Simulation summary

[ωB97X-D3(BJ)] the reactant complex of the gas-phase ligand exchange TaH(CH3O)4 + AlH3 → TaH2(CH3O)3 + AlH2(CH3O), singlet: Ta-O distance (bond that the reaction breaks) = 1.89 Å, Ta-O Mayer bond order (bond that the reaction breaks) = 1.11, Al-H distance (bond that the reaction breaks) = 1.68 Å, Al-H Mayer bond order (bond that the reaction breaks) = 0.56, Ta-H distance (bond that the reaction forms) = 2.02 Å, Ta-H Mayer bond order (bond that the reaction forms) = 0.37
[B3LYP-D4/C-PCM] the third transition state in the aqueous cleavage of the Ta-O bond of TaO(OH)2-OTaO(OH)2 (a cluster model of Ta2O5) by F⁻, 6 further explicit waters, etchant at 1 mol/L, a path on which the metal first binds the new group; at this point: Ta-O breaks: Ta-O distance (bond to the leaving group) = 3.477 Å, magnitude of the imaginary frequency = 42 cm-1
[r2SCAN+rVV10] monolayer TaOI2 in the NbOI2 structure, relaxed from a polar start (remark: not checked against measurements; it has no polar well): Ta-O distance (Ta with 6 neighbors) = 1.93 Å, shortest Ta-I distance (Ta with 6 neighbors) = 2.77 Å, longest Ta-I distance (Ta with 6 neighbors) = 2.89 Å
[B3LYP-D4/C-PCM] hydrolytic transition state of the Ta-O bond of cluster TaO(OH)2-OTaO(OH)2 (Ta2O5 model) in water, 1 further explicit water, in pure water, hydrolysis; at this point: Ta-O breaks: Ta-O distance (bond to the leaving group) = 3.193 Å, magnitude of the imaginary frequency = 88 cm-1
[B3LYP-D4/C-PCM] first TS of the aqueous TaO(OH)2-OTaO(OH)2 + HF reaction (Ta-O bond breaking, cluster model of Ta2O5), 1 further explicit water, etchant at 1 mol/L, a path on which the metal first binds the new group; at this point: Ta-F forms and H transfer: Ta-O distance (bond to the leaving group) = 1.912 Å, magnitude of the imaginary frequency = 52 cm-1, Ta-F distance (forming bond) = 3.216 Å, angle between the forming bond and the bond to the leaving group = 75 degrees